Calculated properties

transition-state theory on optB88-vdW//r²SCAN+rVV10 predicts that the reaction O-H* + B2H6 → O-B2H5* + H2 on a-HfO2 (6.7 OH/nm²) (A = 1.19 nm², P = 10 Pa) (remark: not checked against measurements; one patch of a glass that a learned potential made; other bonds change too) has a log10 of the rate constant of desorption of the gaseous product in s⁻¹ (250 °C) of 13.0.
r²SCAN+rVV10 gives the reaction Ru(tmm)(CO)3 → Ru(tmm)(CO)2* + CO* (Ru(tmm)(CO)3 = tricarbonyl(trimethylenemethane)ruthenium) at a full inhibitor layer of butylsilane (bound by SiH3(nBu) → SiC4H11* + ½ H2; 5.6 per nm²), less one molecule per cell, on bare TiN(100) (1.78 nm² cell) (remark: an unconfirmed saddle) a reacting Ru-C distance at the transition state of 3.07 Å and a reacting C-Ti distance at the transition state of 7.07 Å.
transition-state theory on r²SCAN+rVV10 predicts that the reaction O-[C3H9Si]* + Si(OH)(OtBu)3 → O-Si(OtBu)3* + [C3H9Si]OH (Si(OH)(OtBu)3 = tris(tert-butoxy)(hydroxy)silane) at a full inhibitor layer of (dimethylamino)trimethylsilane (bound by SiMe3(NMe2) + H* → SiC3H9* + C2H7N; 0.7 per nm²) on methylated amorphous SiO2 with 2.8 Si-CH3/nm² and 1.4 OH/nm² (model of SiOCH) (A = 1.45 nm², P = 10 Pa) (remark: not checked against measurements; a higher saddle may lie on the way; from a constrained structure, not a true saddle; one patch of a glass that a learned potential made; the slab may have a lower form; with estimated vibrations) has a log10 of the prefactor of the reaction from the adsorbed state in s⁻¹ (250 °C) of 12.1 and a log10 of the rate constant of the reaction from the adsorbed state in s⁻¹ (250 °C) of -19.3.